Simulation summary

[ωB97M-V//ωB97X-D3(BJ)] gaseous MePO3H2, name: methylphosphonic acid: change in cation energy upon geometry optimization from the neutral structure = -0.83 eV
[r²SCAN] amorphous In-Ga-O with In:Ga = 2:1, Ga atom (bonded to 5 O; 3.89 Å from the defect) at an O vacancy (charge +2; the missing O was bonded to 3 In and 1 Ga; nearest metals Ga at 2.1 Å, In at 2.2 Å, In at 2.6 Å, In at 2.6 Å and Ga at 3.3 Å) (remark: not checked against measurements; a learned potential made the glass; without the cell's charged background, about 0.2 eV higher per unit of positive charge; with the core hole its sign may differ): initial-state ΔBE(Ga 1s) vs. the Ga mean in the defect-free film = 0.33 eV, initial-state contribution to the Ga 1s binding energy shift, referenced to the same atom with no defect present = 0.01 eV
[RPBE on rescaled r2SCAN geometries] cubic RhAl intermetallic (Pm-3m), free-standing 0.42 nm thick (110) film, number of atomic layers N = 2 (remark: this method missed its lab check on elements' work functions): WF = 4.63 eV
[HSE06-D3(BJ)//r2SCAN+rVV10] amorphous HfO2 with 6.7 OH/nm², reaction [C6H6N]* + MoCl5 → Cl* + [C6H6N]MoCl4 at a full inhibitor layer of aniline (bound by aniline + OH* → C6H6N* + H2O; 4.2 per nm²), cell footprint 1.19 nm² (remark: not checked against measurements; from a constrained structure, not a true saddle; one patch of a glass that a learned potential made): transition-state energy relative to the separated reactants = -0.26 eV
[r2SCAN+rVV10] pristine (101) facet of anatase TiO2, C atom (in C5HF6O2; bonded to H and 2 C) of reacted hexafluoroacetylacetone (enol) (split into C5HF6O2 (on Ti) and H (on O)), surface concentration Γ = 0.86 nm⁻² (remark: other products may be lower): C–H bond length = 1.08 Å, smallest bonded C–C distance = 1.39 Å, maximum bond distance r_max(C–C) = 1.40 Å, height along the surface normal, measured from the adsorbate-free slab's topmost heavy atom = 2.9 Å
[dielectric-dependent r2SCAN hybrid on r2SCAN geometries] cubic GaAs (gallium arsenide) (F-43m), perfect 60° dislocation, Burgers vector 1/2⟨110⟩, line along ⟨110⟩, glide plane (111), core structure: Ga core: glide set, with a 5/7 ring and a single period; As core: glide set, with a 5/7 ring and its core atoms paired along the line, dipole array with cores 20 Å apart (remark: the same calculation in HSE06 missed its lab check): highest occupied electronic state of the two cores, referenced to the bulk valence band edge (bulk Eg = 1.37 eV) = 0.34 eV, LUMO energy above the bulk valence-band edge, both cores considered, with a bulk bandgap of 1.37 eV = 1.06 eV
[GGA-PBEsol] polar orthorhombic (Pca21) ZrO2 with Al on 18.8% of the cation sites and compensating vacancies on 4.69% of the O sites, stress-free, one quasi-random Zr26Al6O61 cell, single domain, axis 1 the long one and 3 along the polarization as counted from fluorite (remark: not checked against measurements; the polar phase is strongly distorted): elastic modulus C11 = 265 GPa, elastic modulus C22 = 327 GPa, elastic modulus C33 = 336 GPa, elastic modulus C23 = 122 GPa, elastic modulus C13 = 86 GPa, elastic modulus C12 = 121 GPa
[RPBE//rev-vdW-DF2] breakdown of Ti(NH)F2 already adsorbed on N/Ti-terminated TiN(100) into TiF2* and NH* (remark: the barrier may be too low, as DFT didn't follow the whole path): forward activation barrier from the adsorbed reactant = 2.67 eV
[r2SCAN + T-matrix and Boltzmann transport] GaN (gallium nitride), substitutional Fe impurity at the Ga site (FeGa), defect charge +1, spin moment 4 μB, concentration 1·10²⁰ cm⁻³, neglecting scattering by free electrons and holes (remark: this method missed its lab check on dopants that give free carriers; leaves out scattering by the defect's spin or reorientation; sensitive to a small gap between the defect's levels): mean rate of pure mass-difference scattering of phonons by defects at 1 THz = 0.0018 ns⁻¹, mean rate of pure mass-difference scattering of phonons by defects at 1.5 THz = 0.0092 ns⁻¹, mean rate of pure mass-difference scattering of phonons by defects at 2 THz = 0.030 ns⁻¹, mean rate of pure mass-difference scattering of phonons by defects at 3 THz = 0.18 ns⁻¹, mean rate of pure mass-difference scattering of phonons by defects at 4 THz = 0.87 ns⁻¹, mean rate of pure mass-difference scattering of phonons by defects at 6 THz = 6.2 ns⁻¹
[r2SCAN molecular dynamics] Al2O3 (aluminum oxide), recoiling Al atom, corundum lattice, primary knock-on atom with 6 bonds to O, 190-atom simulation cell at 0 K, initial velocity along [0.05 0.95 -1 -0.04], 38° off the direction of a bond partner, impact parameter 0.8 Å for the O atom 4.3 Å ahead, one run at a recoil energy of 17.2 eV: PKA displacement at t = 36.51 fs = 2.06 Å, PKA displacement at t = 56.94 fs = 2.39 Å, PKA displacement at t = 83.19 fs = 2.72 Å, PKA displacement at t = 120.68 fs = 2.78 Å, PKA displacement at t = 180.68 fs = 2.55 Å
[unimolecular rate theory on PBE0-D3(BJ)] gaseous CH3C(CH2)NH2, 10 Pa partial pressure, N2 buffer gas at 100 Pa (remark: the same calculation in ωB97M-V missed its lab check on main-group rates; faster routes may be missing): log10 of the upper limit to the total single-step unimolecular decomposition rate in s⁻¹ at 100 °C = -33.7, log10 of the upper limit to the total single-step unimolecular decomposition rate in s⁻¹ at 200 °C = -23.1, log10 of the upper limit to the total single-step unimolecular decomposition rate in s⁻¹ at 300 °C = -16.1, log10 of the upper limit to the total single-step unimolecular decomposition rate in s⁻¹ at 400 °C = -11.2, temperature at which the upper bound on the total single-step unimolecular decomposition rate constant reaches 0.01 s⁻¹ = 725 °C
[ωB97M-V without VV10//ωB97X-D3(BJ)] gaseous AsCl2(SH), name: dichloro(sulfanyl)arsine: μ = 2.28 D
[r2SCAN ΔSCF on r2SCAN+rVV10 geometries] H-terminated Si(111) (one H per top-layer Si atom), surface Si atom (bonded to H and 3 Si; 0.9 Å below the adsorbate-free surface's top heavy atom) beside intact adsorbed RuO4, surface concentration Γ = 0.87 nm⁻² (remark: its lab check passed, but had no case like this; at best metastable, as a reacted form is lower; a bond of the surface opens): Si 2p3/2 binding energy (referenced to the vacuum level of the adsorbate-free surface, calibrated to one measured line) = 104.18 eV, Si 2p3/2 relative binding energy (substrate line set to zero) = 0.19 eV, Si 2p3/2 BE shift from the substrate line (initial-state part only) = 0.07 eV, final-state relaxation term in BE(Si 2p3/2) − BE(substrate Si 2p3/2) = 0.12 eV
[LAK on r2SCAN geometries] Ge (Fd-3m) with Te on 0.463% of the Ge sites (2.0×10²⁰ cm⁻³), periodic array of neutral dopants, at the undoped r2SCAN lattice, no spin-orbit coupling, conduction band edge taken at L (remark: not checked against measurements; its carriers are neither clearly free nor bound): conduction band energy at the Γ point with respect to the CBM in the pristine host = 0.032 eV, EΔ − E_CBM (undoped, valley at k = 0.81 kX) = 0.301 eV, doping-induced change in the Δ-valley energy (k = 0.81 ΓX) relative to the conduction band edge = 0.008 eV
[rev-vdW-DF2] surface reaction AlH3Br(ads) + TaBr4(ads) → TaHBr4(ads) + AlH2Br(ads) on Al-terminated Al3Ta(110) (remark: this method puts whole depositions too far uphill): ΔEr (each adsorbed species calculated separately) = 0.12 eV
[r2SCAN+rVV10//rev-vdW-DF2] the reaction Al(acac)* → Al* + acac* on Rh(211), acac: acetylacetonate (remark: the same calculation in rev-vdW-DF2 missed its lab check; the slab's lower magnetic state isn't used): forward activation barrier from the adsorbed reactant = 1.75 eV
[r²SCAN] B substituting for Si at the Σ5 (210)[001] symmetric tilt grain boundary in fluorite NiSi2, substituting for Si on the boundary plane, one solute atom per 1.30 nm² (remark: not checked against measurements): impurity segregation energy with respect to a substitutional lattice site in bulk NiSi2 (negative if bound) = -0.39 eV
[optB88-vdW//rev-vdW-DF2] bond scission in MoI2* yielding MoI* + I* on hexagonal MoSi2(10-11) terminated by Si atoms (remark: this method puts whole depositions too far uphill; the surface itself rearranges): ΔEr (each adsorbed species calculated separately) = -0.27 eV
[HSE06 ΔSCF on r2SCAN geometries] amorphous In-Ga-O with In:Ga = 1:2, O atom (of a hydroxyl; neighbours In at 2.17 Å (which has 5 O), In at 2.23 Å (6 O); H at 0.991 Å; 0.99 Å from the defect) at interstitial H (charge -1; as a hydroxyl; nearest metals In at 2.6 Å, In at 2.8 Å, Ga at 2.9 Å, Ga at 3.0 Å and Ga at 3.4 Å) (remark: a learned potential made the glass; metals trap two of the electrons, and in HSE06 such forms are almost never as stable as charge +1; without the cell's charged background, about 0.2 eV higher per unit of positive charge): O 1s core-level shift (CLS) from the mean O binding energy in the pristine film = 0.19 eV
[rev-vdW-DF2] Al-terminated Al3Ti(110) slab with Ru substituted at one Al site 4.0 Å below the surface: height h of Ru above the top atoms of the bare surface = -3.94 Å, Ru offset from the lattice site = 0.03 Å, nearest Ru–Ti separation = 2.67 Å, nearest Ru–Al separation = 2.79 Å, net charge on ruthenium (Bader partitioning) = -1.88 e, maximum relaxation distance of any host atom = 0.06 Å
[ωB97M(2)//ωB97M-V] gas-phase reaction ZnBr2 + H2O → ZnBr(OH) + HBr (remark: not checked against measurements; the saddle lies below the separated products; the barrier from the reactants' complex may be much higher): enthalpy of activation, ΔH‡, at T = 298 K for a single step, with separated reactants as the zero of enthalpy = 74.1 kJ/mol
[harmonic transition-state theory on RPBE//rev-vdW-DF2] breakdown of CH3NH already adsorbed on Al/Co-terminated CoAl(110) into CH3* and NH*: decadic logarithm of the forward rate coefficient in s⁻¹ at 200 °C = -1.0, decadic logarithm of the forward rate coefficient in s⁻¹ at 300 °C = 1.5, decadic logarithm of the forward rate coefficient in s⁻¹ at 400 °C = 3.2, lg(k_rev/s⁻¹) at 300 °C, site-normalised, unit coverages = -3.4
[ωB97M-V/SMD//B3LYP-D4] fourth intermediate in the aqueous cleavage of the Si-O bond of SiF3-OSi(NH2)3 (a cluster model of silicon oxynitride) by water (helped by H3PO4), 3 further explicit waters, etchant at 1 mol/L, associative path; at this point: adduct: Wiberg bond index of the Si–O bond to the leaving group = 0.47, charge of the central Si in Knizia's intrinsic atomic orbital scheme = 1.92 e, leaving-oxygen IAO charge = -0.99 e
[r2SCAN+rVV10] a 3-layer stack of MoS2 in AbA BcB CaC stacking, sites lettered from the bottom, anions in capitals: out-of-plane distance between the interfacial atomic planes of layers 1 and 2 from the bottom = 3.103 Å, out-of-plane distance between the interfacial atomic planes of layers 2 and 3 from the bottom = 3.103 Å
[HSE06] 4H-CSi (P63mc), substitutional Ca impurity at the Si site (CaSi), k configuration on the Si sublattice, M(q = +1) = 1 μ_B, M(q = 0) = 2 μ_B (remark: the spin is unsure; may be a broken-symmetry spin state; such values missed their lab check): E_rel (q = +1, from the q = 0 geometry) = 0.38 eV, Huang–Rhys factor S for relaxation in charge state +1 from the geometry of charge state 0 = 6.9, accepting-mode phonon energy ħΩ for charge state +1, along the +1/0 configuration coordinate = 47 meV, E_rel (q = 0, from the q = +1 geometry) = 0.27 eV, Huang–Rhys factor S for relaxation in charge state 0 from the geometry of charge state +1 = 4.8, accepting-mode phonon energy ħΩ for charge state 0, along the +1/0 configuration coordinate = 44 meV
[LAK on r2SCAN geometries] amorphous InGaZnO4, O atom (neighbours Ga at 1.92 Å (which has 4 O), Zn at 1.98 Å (5 O), In at 2.23 Å (5 O), In at 2.35 Å (5 O); 2.49 Å from the defect) at interstitial H (charge -1; as H on metal; nearest metals In at 1.9 Å, Ga at 2.0 Å, Zn at 2.6 Å, Ga at 3.1 Å and Zn at 3.4 Å) (remark: such values missed their lab check; a learned potential made the glass; usually not the lowest form at this charge): nuclear quadrupole coupling constant C_Q of ¹⁷O = 3.56 MHz, electric field gradient asymmetry parameter = 0.78
[transition-state theory on HSE06-D3(BJ)//r2SCAN+rVV10] a-Si3N4 with 4.3 NH2/nm² and 4.3 NH/nm², reaction N-H* + MoO2Cl2 → N-MoO2Cl* + HCl at a full inhibitor layer of 2,2,6,6-tetramethyl-3,5-heptanedione (enol) (bound by Hthd + NH2* → C11H19O2* + NH3; 1.7 per nm²), cell footprint 1.16 nm², gas pressure set to 10 Pa (remark: not checked against measurements; from a constrained structure, not a true saddle; its edge-sharing tetrahedra may be unusually reactive; one patch of a glass that a learned potential made; the slab has a lower form; with estimated vibrations): Ea(from adsorbed state, 400 °C) in the Arrhenius rate law = 1.56 eV, base-10 logarithm of the unimolecular rate constant from the adsorbed state in s⁻¹ at 400 °C = 0.7, log10 of the reaction probability at 400 °C = -13.4
[ωB97M-V/SMD//B3LYP-D4 with 12 explicit outer waters] aqueous-phase conversion of [CoF(H2O)5]⁺ to [CoF(OH)(H2O)4] with release of H⁺ (remark: this method missed its lab check; the method's mean absolute error on like measurements is 1.6 log units): negative base-10 logarithm of the acid dissociation constant at 25 °C = 9.8, standard Gibbs free energy of reaction at 25 °C = 56.0 kJ/mol
[LDA on r2SCAN+rVV10 geometries] slab model of the monoclinic Hf0.5Zr0.5O2 (010) surface (P21/c, free-standing, 6 cation layers), interleaved Hf and Zr planes, top and bottom surfaces each with 1 H2O adsorbed per 27 Å² cell (remark: not checked against measurements): energy with respect to the bulk monoclinic (P21/c) phase and isolated H2O at 0 K = 158.5 meV per cation
[r²SCAN] AlN (aluminum nitride), H interstitial (H_i), charge-state-specific ground-state geometry (remark: not checked against measurements): relaxation volume for q = -1, EF at the VBM = 3.9 Å3, relaxation volume ΔV_rel of the -1 charge state, Fermi energy at the conduction band edge = -2.8 Å3, linear strain dependence of the formation energy under in-plane biaxial tension on (001), defect charge -1, Fermi level pinned at the valence band edge = -120 meV/%, dE_f/dε (uniaxial stress ∥ [100], tensile ε > 0, q = -1, EF = E_VBM) = -43 meV/%
[r2SCAN+rVV10] crystalline CdF2 (Fm-3m), etch reaction CdF2(s) + 2 CH4(g) → Cd(CH3)2(g) + 2 HF(g): net reaction energy per atom removed = 4.81 eV
[HISS] O interstitial in amorphous In-Ga-Zn-O (In:Ga:Zn = 1:1:4), at a site where it rests at charge 0 as a peroxide ion, with O bonded to Zn at 1.94 Å, Zn at 1.94 Å, In at 2.54 Å, and O bonded to In at 2.12 Å, Zn at 2.21 Å (remark: a learned potential made the glass; not checked against measurements, and a related check on crystals missed; one site in one model): (0/-2) charge transition level below the CBM = 1.38 eV, (0/-2) charge transition level above the VBM = 1.83 eV